## diamond cubic Si (Fd-3m, no. 227), Fe_{Si} defect, charge -1, spin 5/2, about Td symmetry, nucleus: Si with 4 Si at 2.34 to 2.36 Å, 3.86 Å from the atom with the most spin, mean of 12 alike
r2SCAN on HSE06 geometries results
remark: the isotropic part lacks core polarization
isotropic ²⁹Si hyperfine coupling a: -4.75 MHz
axial ²⁹Si hyperfine coupling b (A∥ = a + 2b): -0.75 MHz

## beta-N₄Si₃, Ge_{Si}-O_{N}, charge 0, spin 1/2, on the N site with 3 Si at a mean 1.73 Å, about Cs symmetry, nucleus: Si with 4 N at 1.71 to 1.74 Å, 2.9 Å from the atom with the most spin, mean of 2 alike
HSE06 hybrid DFT results
remark: this charge is never the stable one; the isotropic part lacks core polarization
isotropic ²⁹Si hyperfine coupling a: 4.64 MHz
axial ²⁹Si hyperfine coupling b (A∥ = a + 2b): -0.44 MHz

## α-quartz O₂Si (P3₂21, no. 154), vanadium incorporated on the Si sublattice, charge 0, spin 1/2, about C2 symmetry, nucleus: Si with 4 O at 1.61 to 1.62 Å, 3.14 Å from the atom with the most spin, mean of 2 alike
DD-PBE0 on HSE06 geometries results
remark: the isotropic part lacks core polarization
isotropic ²⁹Si hyperfine coupling a: -12.2 MHz
axial ²⁹Si hyperfine coupling b (A∥ = a + 2b): -1.23 MHz

## 4H-CSi (P6₃mc, no. 186), Cl_{C}-V_{Si}, 4H polytype, charge +1, spin 1, on the hexagonal site of Si and the quasi-cubic site of C, about Cs symmetry, nucleus: Si with 4 C at 1.82 to 1.91 Å, 4.52 Å from the atom with the most spin
r2SCAN on HSE06 geometries results
remark: the isotropic part lacks core polarization
isotropic ²⁹Si hyperfine coupling a: 9.69 MHz
axial ²⁹Si hyperfine coupling b (A∥ = a + 2b): -0.79 MHz

## Si2N2O (Cmc21), interstitial H, charge 0, spin 1/2, about Cs symmetry, nucleus: Si with 1 O at 1.62 Å and 3 N at 1.72 to 1.73 Å, 3.32 Å from the atom with the most spin, mean of 2 alike
r2SCAN on HSE06 geometries results
remark: this charge is never the stable one; the isotropic part lacks core polarization
isotropic ²⁹Si hyperfine coupling a: 1.21 MHz
axial ²⁹Si hyperfine coupling b (A∥ = a + 2b): -0.39 MHz